Calculated properties

optB88-vdW//r2SCAN+rVV10 gives the reaction Hf(NMe2)4 → Hf(NMe2)3* + NMe2* (Hf(NMe2)4 = tetrakis(dimethylamido)hafnium) at a full inhibitor layer of bis(dimethylamino)dimethylsilane (bound by SiMe2(NMe2)2 → SiC6H17N2* + ½ H2; 1.9 per nm²) on bare Ru(0001) (1.57 nm² cell) (remark: not checked against measurements; from a constrained structure, not a true saddle; the inhibitors move aside, over an unknown barrier) a ΔETS (vs. separated reactants) of 1.74 eV, an energy barrier with respect to the adsorbed state of 2.62 eV and a transition-state energy difference between the inhibited and uninhibited surfaces (inhibited − uninhibited, each at its best site) of 4.30 eV.